DFT results

With transition-state theory on r2SCAN+rVV10, we obtain for tricarbonyl(trimethylenemethane)ruthenium adsorbed on a full inhibitor layer of trichloro(propyl)silane (bound by Si(nPr)Cl3 → SiC3H7Cl* + 2 Cl*; 1.3 per nm²) on clean Ru(0001) surface (1.57 nm² cell, gas at 10 Pa) (remark: not checked against measurements; the inhibitors move aside, over an unknown barrier; with estimated vibrations) a log10 of the fractional coverage of physisorbed or chemisorbed intact molecules in equilibrium with the gas at 250 °C, not counting reactions of -0.5.
With transition-state theory on r2SCAN+rVV10, we obtain for MoO2Cl2 adsorbed on a full inhibitor layer of (diethylamino)trimethylsilane (bound by SiMe3(NEt2) + H* → SiC3H9* + C4H11N; 2.8 per nm²), less one molecule per cell, on a-SiO2 with an OH site density of 4.1 sites/nm² (1.45 nm² cell, gas at 10 Pa) (remark: not checked against measurements; one patch of a glass that a learned potential made; the slab has a lower form; with estimated vibrations) a log10 of the fractional coverage of physisorbed or chemisorbed intact molecules in equilibrium with the gas at 400 °C, not counting reactions of -9.1.
With transition-state theory on rev-vdW-DF2//r2SCAN+rVV10, we obtain for bis(cyclopentadienyl)ruthenium adsorbed on a full inhibitor layer of butanethiol (bound by BuSH → C4H9S* + ½ H2; 5.6 per nm²), less one molecule per cell, on TiN (100), bare (1.78 nm² cell, gas at 10 Pa) (remark: not checked against measurements; the reference layer relaxed to a lower form; with estimated vibrations) a log10 of the fractional coverage of physisorbed or chemisorbed intact molecules in equilibrium with the gas at 250 °C, not counting reactions of -8.7.
With transition-state theory on rev-vdW-DF2//r2SCAN+rVV10, we obtain for tetrakis(dimethylamido)hafnium adsorbed on a full inhibitor layer of ethanol (bound by EtOH + OH* → C2H5O* + H2O; 5.4 per nm²), less one molecule per cell, on a-Al2O3 with an OH site density of 7.2 sites/nm² (1.11 nm² cell, gas at 10 Pa) (remark: not checked against measurements; one patch of a glass that a learned potential made; the slab has a lower form; with estimated vibrations) a log10 of the fractional coverage of physisorbed or chemisorbed intact molecules in equilibrium with the gas at 250 °C, not counting reactions of -8.7.
With transition-state theory on r2SCAN+rVV10, we obtain for HfCl4 adsorbed on a full inhibitor layer of benzaldehyde (bound by benzaldehyde → C7H5O* + ½ H2; 2.0 per nm²) on clean W(110) surface (1.48 nm² cell, gas at 10 Pa) (remark: not checked against measurements; the inhibitors move aside, over an unknown barrier; with estimated vibrations) a log10 of the fractional coverage of physisorbed or chemisorbed intact molecules in equilibrium with the gas at 250 °C, not counting reactions of -0.1.
With transition-state theory on HSE06-D3(BJ)//r2SCAN+rVV10, we obtain for tetrakis(dimethylamido)hafnium adsorbed on a full inhibitor layer of trimethoxy(propyl)silane (bound by Si(nPr)(OMe)3 + H* → SiC5H13O2* + CH4O; 2.5 per nm²) on amorphous HfO2 with 6.7 OH per nm² (1.19 nm² cell, gas at 10 Pa) (remark: not checked against measurements; one patch of a glass that a learned potential made; with estimated vibrations) a log10 of the fractional coverage of physisorbed or chemisorbed intact molecules in equilibrium with the gas at 250 °C, not counting reactions of -9.4.
With transition-state theory on HSE06-D3(BJ)//r2SCAN+rVV10, we obtain for H2O adsorbed on a full inhibitor layer of methanesulfonic acid (bound by MeSO3H + NH2* → CH3SO3* + NH3; 3.4 per nm²) on amorphous Si3N4 with 4.3 NH2 and 4.3 NH per nm² (1.16 nm² cell, gas at 10 Pa) (remark: r2SCAN+rVV10 missed its lab check on layers' densities and losses; one patch of a glass that a learned potential made; the slab has a lower form) a log10 of the fractional coverage of physisorbed or chemisorbed intact molecules in equilibrium with the gas at 250 °C, not counting reactions of -6.5.
With transition-state theory on r2SCAN+rVV10, we obtain for bis(cyclopentadienyl)ruthenium adsorbed on a full inhibitor layer of pyridine (bound by pyridine → C5H4N* + ½ H2; 4.7 per nm²), less one molecule per cell, on clean Cu(111) surface (1.48 nm² cell, gas at 10 Pa) (remark: not checked against measurements; with estimated vibrations) a log10 of the fractional coverage of physisorbed or chemisorbed intact molecules in equilibrium with the gas at 250 °C, not counting reactions of -6.4.
Calculations on MoCl5 adsorbed on a full inhibitor layer of butanoic acid (bound by nPrCOOH → C4H7O* + O* + ½ H2; 3.9 per nm²) on clean Mo(110) surface (1.54 nm² cell, gas at 10 Pa) with transition-state theory on r2SCAN+rVV10 (remark: not checked against measurements; the adsorbed precursor is ionized, so this holds only at about one per cell; with estimated vibrations) yield a log10 of the fractional coverage of physisorbed or chemisorbed intact molecules in equilibrium with the gas at 400 °C, not counting reactions of -4.1.